Calculated properties

## Sc7Te (space group Cmcm)
r²SCAN results
elastic constant (C11): 104 GPa
elastic constant (C12): 32.4 GPa
elastic constant (C13): 49.6 GPa
elastic constant (C22): 101 GPa
elastic constant (C23): 39.1 GPa
elastic constant (C33): 109 GPa

## Y5Sc4Ga4 (space group I4/m)
r²SCAN results
remark: metallic, and in good metals electrons carry most of the heat
bulk over shear modulus: 2.60
longitudinal sound speed: 4.35 km/s
transverse sound speed: 2.20 km/s
mean sound speed: 2.46 km/s
Debye temperature: 252 K
minimum lattice thermal conductivity: 0.58 W/(m K)

## MnPd6Pt2 (space group C2/m)
r²SCAN results
field gradient Vzz (Mn): 1.22 ×10²¹ V/m²
field gradient's asymmetry (Mn): 0.20
quadrupole coupling size (Mn): 9.77 MHz
highest NQR line (Mn): 2.91 MHz

## CrCoP (space group P-62m)
r²SCAN results
volume: 11 Å³/atom